Calculated properties

| formula | symmetry | system | method | result |
|---|---|---|---|---|
| La3NiZn3 | Imm2 | - | r2SCAN | formation enthalpy -0.32 eV/atom |
| tetragonal Li$_{7}$O$_{2}$Cl$_{3}$ | I4/mmm | neutral Li-site vacancy | r2SCAN | vacancy-induced Δμ$_{tot}$ 1 μ_B |